Computed values

monoclinic ordered Rb<sub>3</sub>Ta<sub>0.5</sub>Nb<sub>0.5</sub>Se<sub>3</sub>Te (Cm, no. 8) by HSE06 => Rb<sub>3</sub>NbSe<sub>3</sub>Te–Rb<sub>3</sub>TaSe<sub>3</sub>Te mixing energy (Cmc21 endmembers as reference) -0.003 meV/atom